According to rVV10, monoclinic C<sub>2</sub>H<sub>12</sub>Ga<sub>2</sub>N<sub>2</sub> (P2<sub>1</sub>/c) has a volume of 9 Å³ per atom.

According to HSE06+D3(BJ), monoclinic C<sub>18</sub>H<sub>12</sub>N<sub>2</sub>Te<sub>2</sub> (C2) (remark: doubtful: it includes the strain energy of another functional's geometry) has a formation energy of 0.1 eV per atom.

At the r²SCAN level, tetragonal SmSnO (P4/nmm) (using the LuSnO cell parameters) shows a calculated band gap of 0.0 eV.

At the SCAN level, tetragonal ZrMnGe (I4/mmm) (uniaxially strained by +2.25% along [001]) (remark: doubtful) shows a volume of 17 Å³ per atom.